Computed values

crystal & case & method & remark & C_Q(⁶⁷Zn) [MHz] & quadrupolar asymmetry parameter η$_Q$ \\
\hline
amorphous In-Ga-Zn-O (In:Ga:Zn = 3:1:2) & Zn atom (bonded to 5 O; 3.47 Å from the defect) at an O vacancy (charge +2; the missing O was bonded to 2 In and 1 Ga; nearest metals Ga at 2.4 Å, In at 2.6 Å, Ga at 3.2 Å, In at 3.3 Å and Zn at 3.4 Å) & r²SCAN & such values missed their lab check; a learned potential made the glass; the sign means little, as η is near 1 & 21.8 & 0.97 \\